* tetragonal Pd2CuIn in P4/mmm: r²SCAN heat of formation -0.4 eV atom⁻¹
* Cs2CeNp3O12 in R-3m: r²SCAN+U heat of formation -2.9 eV atom⁻¹
* Cs2CaHgSb2 in Ibam: r²SCAN+rVV10 heat of formation -0.7 eV atom⁻¹
* monoclinic Li3Hg2SbO6 in C2/m: r²SCAN heat of formation -1.4 eV atom⁻¹
* monoclinic Ba2Ag2USe5 in C2/m: r²SCAN+rVV10 heat of formation -1.5 eV atom⁻¹
* tetragonal LiAlGeS4 in I-4: r²SCAN heat of formation -1.0 eV atom⁻¹
* trigonal Sr2YbI6 in P-31m: r²SCAN+rVV10 heat of formation -1.8 eV atom⁻¹
* hexagonal LaHSe in P63/mmc: r²SCAN heat of formation -1.8 eV atom⁻¹